Simulation summary

With DFT-r2SCAN, we obtain for rhombohedral Li$_{3}$CaMnN$_{3}$ (lithium calcium manganese nitride) (R$\bar{3}$) a ΔE$_{f}$ of -0.81 eV per atom. With DFT-r2SCAN, we obtain for the (100) MgCu4Sn-type LaMgNi$_{4}$ surface an electron work function of 3.76 eV. With evGW0 from r2SCAN, we obtain for Li2SrO2 (P-3m1) an evGW0 direct band gap of 7.20 eV. Calculations on HF with added CF₃CO₂H (3000 Pa, 120 °C) with B3LYP-D3(BJ) saddle energies with OrbMol vibrations in Eyring rates (remark: the pressure is the additive's, beside 1,000 Pa of HF) yield a fractional contribution of the additive to the nitride etch rate of 1, a log10 of the nitride etching rate in nm min⁻¹ of -0.32 and a base-10 logarithm of the selectivity for nitride of 8.54. With DFT-r2SCAN, we obtain for the (112) surface of Mg2Ga (I4/mcm) a specific surface energy of 0.76 J m-2. With r2SCAN+rVV10, we obtain for the (110) cubic intermetallic Na$_{4}$Pd$_{9}$Pb$_{3}$ surface (Pm$\bar{3}$m) a specific surface energy of 0.80 J m-2. With VASP (PBEsol), we obtain for Na-doped SnS (10^20 cm⁻³) grown at 700 °C with an anion share of 1 a decimal logarithm of the hole number density per cubic centimetre of 20.25, a log₁₀ of the solute saturation concentration in cm⁻³ of 20.73 and a thermodynamic supersaturation of -0.312 eV. With RPBE, we obtain for Pt3In/Re/Rh(111) at +2% strain, 50 °C a normalized first moment of the d-projected DOS of -2.73 eV, an E$_{exch}$ with layer 2 (minimum) of 1.23 eV and an E$_{ads}$,CO of -0.737 eV. Calculations on a hydrogen interstitial defect in orthorhombic intermetallic ZrAl$_{4}$ (Cmmm) with DFT-r2SCAN yield a H binding energy (one added atom) of -0.48 eV, a partial atomic volume of a single added H atom of 14.0 Å³ and a total magnetic moment of the cell with one extra H atom relative to the pristine cell of 0.00 μB. With DFT-r2SCAN, we obtain for monoclinic Rb$_{3}$MoO$_{4}$(OH) (Cc) a volume of 18.8 Å^3/atom. With PBE-D3(BJ), we obtain for GaPO$_{4}$ with the LAU topology at 193 K and 1 bar a lattice energy relative to the quartz form of 11.9 kJ/mol per T. Calculations on rhombohedral Lu$_{2}$SiI$_{2}$ (R$\bar{3}$m) with r2SCAN+rVV10 yield a volume of 30.7 Å^3/atom.